DFT results

Ni3Sn4 [C2/m] / r2SCAN meta-GGA / average linear thermal expansion coefficient at 300 K 13.7 ×10⁻⁶ K⁻¹ / mean α_L (300–1000 K) 14.3 ×10⁻⁶ K⁻¹ / full-QHA average linear expansion coefficient α at 300 K 14.9 ×10⁻⁶ K⁻¹ / electronic thermal expansion coefficient α_el 0.1 ×10⁻⁶ K⁻¹ / Grüneisen parameter γ at 300 K 1.98 / isochoric temperature derivative of pressure at 300 K 4.5 MPa/K [experiment: linear thermal expansion coefficient 14 10⁻⁶/K]